Calculated properties

At the r2SCAN meta-GGA level, Ba8W3Re2O24 in R-3m shows a calculated band gap with spin-orbit coupling of 0.00 eV. According to r2SCAN meta-GGA, YAuGa3 in I4mm has a states at the Fermi level of 0.17 per eV per atom. At the r2SCAN+rVV10 level, Ca2PbUS6 in R3 shows a volume of 26.1 Å³/atom. At the r2SCAN meta-GGA level, Mg3Rh2Si in Fd-3m shows an electrons per atom (filled shells, Rh 4d) of 8.7, a band centre from the Fermi level (filled shells, Rh 4d) of -2.77 eV, an electrons per atom (filled shells, Si 3p) of 3.1 and a band centre from the Fermi level (filled shells, Si 3p) of -4.35 eV. At the HSE06 hybrid DFT level, cubic MoF6 shows a calculated least direct gap of 6.18 eV and a calculated band gap with spin-orbit coupling of 6.03 eV. At the r2SCAN meta-GGA level, Ho2NiSn6 in Cmmm shows a wavelength (dip in reflectance) of 470 nm and a reflectance (dip in reflectance) of 53 %. According to HSE06 hybrid DFT, SrMoF6 in P-1 has a sizes of the largest moments within atomic spheres (Mo) of 1.09 μB. At the r2SCAN+rVV10 level, C30H18O6 in P-1 shows an elastic constant (C11) of 19.3 GPa, an elastic constant (C12) of 10.7 GPa, an elastic constant (C13) of 6.0 GPa, an elastic constant (C22) of 17.8 GPa, an elastic constant (C23) of 6.1 GPa and an elastic constant (C33) of 28.1 GPa. At the r2SCAN meta-GGA level, Ba5PdAu in C2/c shows a field gradient Vzz (Pd) of -8.28 ×10²¹ V/m², a field gradient's asymmetry (Pd) of 0.18, a quadrupole coupling size (Pd) of 132 MHz and a highest NQR line (Pd) of 39.4 MHz. At the r2SCAN meta-GGA level, BaCaAu2Ge2 in P-3m1 shows a wavelength (dip in reflectance) of 700 nm and a reflectance (dip in reflectance) of 35 %. According to HSE06 hybrid DFT, PrCo(CN)6 in P63/mmc (remark: 4f levels left out) has a calculated least direct gap of 6.12 eV. According to r2SCAN meta-GGA, RbRh3S5 in C2/m has a mean electron effective mass of 1.60 m_e. At the r2SCAN+rVV10 shifted to the HSE06 gap level, ordered Mg0.5Zn0.5Se in I-42d shows an onset of direct absorption at 1 per μm of 3.09 eV, a calculated onset above band gap of 0.03 eV, an onset of direct absorption at 10 per μm of 4.18 eV, a direct absorption at 589 nm of 0.00 per μm and an efficiency of an ideal solar cell 0.5 μm thick by direct absorption of 3.5 %. At the r2SCAN meta-GGA level, YNi4B in P6/mmm shows an elastic constant (C11) of 283 GPa, an elastic constant (C12) of 109 GPa, an elastic constant (C13) of 117 GPa, an elastic constant (C33) of 322 GPa and an elastic constant (C44) of 74.9 GPa. At the r2SCAN meta-GGA level, VGaAl2 in I4/mmm shows a wavelength (dip in reflectance) of 390 nm and a reflectance (dip in reflectance) of 50 %. At the r2SCAN+U level, Ba2MnSnO6 in Fm-3m shows a sizes of spin moments (with spin-orbit coupling, Mn) of 2.66 μB. At the r2SCAN meta-GGA level, Ag2S2O7 in P-1 shows an elastic constant (C11) of 78.2 GPa, an elastic constant (C12) of 47.2 GPa, an elastic constant (C13) of 23.2 GPa, an elastic constant (C22) of 78.6 GPa, an elastic constant (C23) of 34.7 GPa and an elastic constant (C33) of 50.7 GPa. At the r2SCAN+rVV10 shifted to the HSE06 gap level, TlAgTiBr6 in P312 shows a calculated onset above band gap of 0.22 eV, an onset of direct absorption at 10 per μm of 1.95 eV, a direct absorption at 589 nm of 21 per μm and an efficiency of an ideal solar cell 0.5 μm thick by direct absorption of 22.3 %. At the r2SCAN meta-GGA level, YRhIr2B in P4/mmm shows a reflectance (450 nm) of 54 %, a reflectance (550 nm) of 50 %, a reflectance (633 nm) of 52 % and a reflectance (650 nm) of 52 %. At the r2SCAN meta-GGA level, LaNi2Sn in Pmma shows a width of hyperbolic range of 0.00 eV and a mean interband ε2 from 800 to 2500 nm of 39. At the r2SCAN meta-GGA level, MgZrRuIr in F-43m shows a volume of 16.1 Å³/atom. According to r2SCAN+rVV10, Pb6LaO7Br in Cmcm has an elastic constant (C11) of 42.6 GPa, an elastic constant (C12) of 20.4 GPa, an elastic constant (C13) of 30.3 GPa, an elastic constant (C22) of 32.4 GPa, an elastic constant (C23) of 19.3 GPa and an elastic constant (C33) of 92.6 GPa. According to HSE06 hybrid DFT, K2LiFeH6 in P-3m1 has a calculated least direct gap of 3.52 eV. According to r2SCAN+rVV10, Cs3RuCl7 in P4/mbm has an energy above hull of 35 meV/atom, a cohesive energy of 3.37 eV/atom and a density of 3.59 g/cm³. According to HSE06 hybrid DFT, SrCuPS4 in I-4 has a calculated least direct gap of 3.21 eV and a calculated band gap with spin-orbit coupling of 3.14 eV. At the r2SCAN meta-GGA level, Sr3Ag2In in P4/mmm shows a states at the Fermi level of 0.63 per eV per atom. At the HSE06 hybrid DFT level, AgAlCl5 in C2/c shows a sizes of the largest moments within atomic spheres (Ag) of 0.38 μB. According to r2SCAN+rVV10, Na3Cr2PaTe6 in C2/m has a band centre from the Fermi level (filled shells, Te 5s) of -11.38 eV, an electrons per atom (filled shells, Te 5p) of 4.7 and a band centre from the Fermi level (filled shells, Te 5p) of -3.00 eV. At the r2SCAN meta-GGA level, Sc3Pd2Ga in P4/mmm shows a mean Bader charge (Sc) of 1.55 e, a mean Bader charge (Pd) of -1.63 e and a mean Bader charge (Ga) of -1.37 e. According to r2SCAN+U+rVV10, Cs3HgMn2Br9 in R3m has a largest spin moment within a sphere of 4.55 μB. At the r2SCAN shifted to the HSE06 gap level, LiCd2GaS4 in I-42m shows an onset of direct absorption at 1 per μm of 3.11 eV, a calculated onset above band gap of 0.03 eV, an onset of direct absorption at 10 per μm of 4.05 eV, a direct absorption at 589 nm of 0.00 per μm and an efficiency of an ideal solar cell 0.5 μm thick by direct absorption of 3.4 %. At the r2SCAN meta-GGA level, Lu2Sc3S6 in C2/m shows a states at the Fermi level of 0.42 per eV per atom.